DFT results

compound	space group	system	method	work function [eV]
Cr2C	Pbcn	(121) surface	r2SCAN	4.59
Ba1 Pt5	P6/mmm	(11$\bar{2}$1) surface	r2SCAN	4.21
La2 Mg2 Y1	I4/mmm	(110) surface	PBEsol	3.38
Ac2 Ag1 In1	Fm$\bar{3}$m	(321) surface	r2SCAN+rVV10	3.16